* zinc-blende BP, substitutional bromine on the phosphorus site, site fraction 1/27: SCAN+rVV10 (remark: doubtful: the moment doesn't fit the electron count, so bands are partly filled on this k-mesh) computed widest gap near the Fermi level 0.754 eV, computed gap between filled and empty levels 0.000 eV; vs experimental value: undoped BP (adamantine, F-43m): band gap 2.0 eV (300 K)
* Mn₂In₃ (space group P4/m): DFT-PBEsol (remark: not the ground state) volume 18 Å³/atom
* TaCu2Zn3 (space group P4/mmm), (110) surface, 4.0 Å film: r2SCAN+SOC (remark: doubtful: it includes the strain energy of another functional's geometry) surface energy 1.6 J/m2
* TaMoS₃Se (space group R3m), substitutional arsenic on the selenium site, site fraction 1/4: r2SCAN+SOC density of states within about 0.4 eV of the Fermi level 0.510 states/eV per atom